DFT results

Task: estimate the r2SCAN+rVV10 result for the reaction N-H* + Ga(NMe2)3 → N-Ga(NMe2)2* + HNMe2 (first ligand exchange) on NH2/H-terminated GaN(10-10), with one NH2 per surface Ga and one H per surface N (surface cell area 0.99 nm²).
Answer: TS distance between the H and N atoms that become bonded 1.33 angstrom, TS distance between the Ga and N atoms that become bonded 1.97 angstrom, transition-state interatomic distance of the N–H bond broken in the reaction 1.35 angstrom, transition-state interatomic distance of the Ga–N bond broken in the reaction 1.98 angstrom and lower bound on the imaginary frequency of the transition state 1196 cm-1

Q: What does r2SCAN+rVV10 give for the reaction N-SiH(NMe2)2* + NH3 + NH3 → N-SiH(NH2)(NMe2)* + HNMe2 + NH3 (co-reactant's ligand exchange; following N-H* + SiH(NMe2)3 → N-SiH(NMe2)2* + HNMe2; the grafted Si is bonded to one NH of the surface) on β-Si3N4(0001) surface with 6.0 NH2/nm² and 6.0 NH/nm² (1.50 nm² surface cell)?
A: The H-N distance at the transition state (a bond that the reaction forms, shorter of two) is 1.10 Å, the H-N distance at the transition state (a bond that the reaction forms, longer of two) is 1.82 Å, the saddle-point distance R(Si···N) of the bond formed in the reaction is 1.85 angstrom, the transition-state N-H bond length, shorter of the two bonds broken is 1.06 angstrom, the interatomic N-H distance at the TS for the longer of two bonds that break is 1.62 angstrom and the saddle-point distance R(Si···N) of the bond broken in the reaction is 1.90 angstrom.